First-principles data

| crystal | case | theory | internuclear separation R(Hf–I) [Å] | shortest centre–ligand Hf–N bond distance [Å] | longest centre–ligand distance r_max(Hf–N) [Å] | minimum I-Hf-N angle [deg] | largest angle subtended at Hf by I and N [deg] | smallest N–Hf–N valence angle [deg] |
|---|---|---|---|---|---|---|---|---|
| gaseous HfI(NMe2)3⁺ | doublet, cation of: tris(dimethylamido)iodohafnium | ωB97X-D3(BJ) | 2.677 | 1.982 | 2.227 | 105 | 117 | 100 |